r2SCAN run on SrAg2Zn9 [R-3m, #166] finished: volume per atom = 16.4 Å3/atom
r2SCAN+rVV10 run on ThRhSb [F-43m, #216] finished: volume per atom = 24.8 Å3/atom
r2SCAN run on Sr2PdGa3Al4 [P-4m2, #115] finished: volume per atom = 20.7 Å3/atom
r2SCAN run on Sc4MnGa3 [R-3m] finished: volume per atom = 18.9 Å3/atom
r2SCAN run on La6RuRh2Pd [R3, #146] finished: volume per atom = 29.8 Å3/atom
r2SCAN run on CsCdVO4 [P21, #4] finished: volume per atom = 19.5 Å3/atom
r2SCAN run on Ba8Si [I4/mmm, #139] finished: volume per atom = 57.1 Å3/atom
r2SCAN+rVV10 run on C10H24Cl2GeP2 [C2/c] finished: volume per atom = 9.4 Å3/atom